Calculated properties

With HSE06-D3(BJ)//r2SCAN+rVV10, we obtain for the etch step (*Si)SiI3 + I(g) → *Si• + SiI4(g) (I• breaking the last Si-Si back bond) on Si(111) with a full layer of H, one on each top Si atom (lateral cell area of 1.15 nm²) (remark: this method missed its lab check on barriers; a lower path may exist; its electronic state is in doubt; semilocal DFT tends to lower or remove radicals' barriers; without the halogen atom's spin-orbit coupling) a transition state energy with respect to the separated reactants of 0.73 eV.
With r2SCAN+rVV10, we obtain for the reaction Ga-O + H2O → Ga-OH + H-O of one molecule with one Ga-O bond in amorphous Ga2O3 network (scission of a representative 1.84 Å bond, with 4 O around the attacked gallium and 3 Ga around the leaving oxygen, whose other bonds lie 114° and 114° from it) (remark: barely checked against measurements; a learned potential made the glass; other bonds change too; probably about 0.2 eV too low, to judge by coupled cluster on molecules; the search is unsure in glasses with a metal; the attacked bond doesn't fully break) a reaction barrier measured from the free molecule and the empty glass of 1.81 eV and an activation energy E_a from the lowest-energy pre-reaction state at the bond of 1.46 eV.
Calculations on the reaction O-[C4H12NSi]* + Ru(EtCp)2 → O-Ru(EtCp)* + [C4H12NSi]EtCp (Ru(EtCp)2 = bis(ethylcyclopentadienyl)ruthenium) at a full inhibitor layer of bis(dimethylamino)dimethylsilane (bound by SiMe2(NMe2)2 + H* → SiC4H12N* + C2H7N; 2.1 per nm²) on a-SiO2 with a surface OH coverage of 4.1 per nm² (lateral cell area: 1.45 nm²) with rev-vdW-DF2//r2SCAN+rVV10 (remark: not checked against measurements; from a constrained structure, not a true saddle; one patch of a glass that a learned potential made; the slab has a lower form) yield an E_TS relative to the separated reactants of 3.41 eV and an energy barrier with respect to the adsorbed state of 4.15 eV.
Calculations on the reaction O-[C3H9Si]* + MoOF4 → O-MoOF3* + [C3H9Si]F at a full inhibitor layer of (dimethylamino)trimethylsilane (bound by SiMe3(NMe2) + H* → SiC3H9* + C2H7N; 2.7 per nm²) on amorphous Al2O3 with 7.2 OH per nm² (1.11 nm² cell) with r2SCAN+rVV10 (remark: not checked against measurements; an unconfirmed saddle; one patch of a glass that a learned potential made; the slab has a lower form) yield an E_TS relative to the separated reactants of 0.09 eV and an energy barrier with respect to the adsorbed state of 0.90 eV.